Calculations on the band of the Si-O stretch of OH bonded to Si (mixed with the motion of the slab's own bonds; the higher in wavenumber of 2 such; one mode per cell) at the reacting site after the step O-HfCl3* + iPrOH → O-HfCl2(OiPr)* + HCl (earlier: HfCl4 binds at O-H and loses Cl as HCl) on α-cristobalite SiO2(101) with 4.9 single silanols per nm² (1.6 nm² cell) with r²SCAN+rVV10 (remark: not checked against measurements; the product may have lower forms) yield an IR band intensity per simulation cell (electric field along the surface normal) of 7.4 km/mol.